First-principles data

α-quartz SiO2(10-10) with 7.6 vicinal silanols per nm², recoil ejection of H from the surface, one trajectory with 7.694 eV imparted along the outward normal to the topmost atom, H, held to the surface by 1 H-O bond, 1.31 nm² surface cell at 0 K by r2SCAN molecular dynamics → restoring force on the hydrogen atom at t = 1.42 fs 3.26 eV/Å, restoring force on the hydrogen atom at t = 3 fs 5.49 eV/Å, restoring force on the hydrogen atom at t = 4.98 fs 4.93 eV/Å, restoring force on the hydrogen atom at t = 8.35 fs 1.28 eV/Å, restoring force on the hydrogen atom at t = 13.93 fs 0.29 eV/Å
Si0.5Ge0.5(100)-(2×1), with one H on each dimer atom, then modified (added HF: 0.8 per nm²), recoil ejection of H from the surface, kick along the outward normal to the H atom, which has 1 H-Ge bond to the surface and is outermost, 1.22 nm² cell at 0 K, one trajectory after a recoil of 3.333 eV by r2SCAN molecular dynamics → restoring force on the hydrogen atom at t = 2.26 fs 2.69 eV/Å, restoring force on the hydrogen atom at t = 5.26 fs 2.16 eV/Å, restoring force on the hydrogen atom at t = 9.73 fs 0.69 eV/Å, restoring force on the hydrogen atom at t = 16.03 fs 0.29 eV/Å